Calculated properties

crystal  symmetry  case  theory  result  measured
silver zinc tin sulfide  I-42m  -  r2SCAN meta-GGA  crystal density 4.78 g/cc; energy relative to competing phases 20 meV per atom; atomisation energy per atom 3.25 eV atom⁻¹  Ag2ZnSnS4 (pirquitasite, I-4): density = 4.822 g/cm³ (calculated from X-ray cell, X-ray diffraction)
ZrMoAl  Amm2  -  r2SCAN meta-GGA  crystal density 6.63 g/cc; energy relative to competing phases 22 meV per atom; atomisation energy per atom 5.33 eV atom⁻¹; DOS(EF) 0.85 per eV per atom  -
RbAlI3  P21/c  -  r2SCAN+rVV10  crystal density 3.83 g/cc; energy relative to competing phases 13 meV per atom; atomisation energy per atom 2.91 eV atom⁻¹  -
MgCu₅  R32  -  r2SCAN meta-GGA  crystal density 7.64 g/cc; energy relative to competing phases 63 meV per atom; atomisation energy per atom 3.53 eV atom⁻¹; DOS(EF) 0.29 per eV per atom  -
OsW23N48  C222  -  r2SCAN meta-GGA  crystal density 5.67 g/cc; energy relative to competing phases 206 meV per atom; atomisation energy per atom 6.10 eV atom⁻¹  -
LiPd72Si23  P1  -  r2SCAN meta-GGA  crystal density 9.94 g/cc; energy relative to competing phases 5 meV per atom; atomisation energy per atom 4.80 eV atom⁻¹; DOS(EF) 0.24 per eV per atom  -
PrZn11  I41/amd  -  r2SCAN meta-GGA  crystal density 7.63 g/cc; energy relative to competing phases -4 meV per atom; DOS(EF) 0.23 per eV per atom  density = 7.35 g/cm³ (BaCd11 type, X-ray density, X-ray powder diffraction)
ScTi₂N₂  P-3m1  -  r2SCAN meta-GGA  crystal density 4.64 g/cc; energy relative to competing phases 115 meV per atom; atomisation energy per atom 6.23 eV atom⁻¹; DOS(EF) 0.53 per eV per atom  -
MnCo₃B₄  Pm  spin-unpolarized  r2SCAN meta-GGA  crystal density 7.45 g/cc; atomisation energy per atom 5.51 eV atom⁻¹; DOS(EF) 0.689 per eV per atom  -
Zr₃C₂Sb  P6₃/mmc  -  r2SCAN meta-GGA  crystal density 7.11 g/cc; energy relative to competing phases -13 meV per atom; atomisation energy per atom 6.76 eV atom⁻¹; DOS(EF) 0.36 per eV per atom  -
RbNaS  P4/nmm  -  r2SCAN+rVV10  crystal density 2.86 g/cc; energy relative to competing phases -48 meV per atom; atomisation energy per atom 2.98 eV atom⁻¹  -
Rb2LaIO6  R-3m  -  r2SCAN meta-GGA  crystal density 4.96 g/cc; energy relative to competing phases 71 meV per atom; atomisation energy per atom 4.14 eV atom⁻¹  -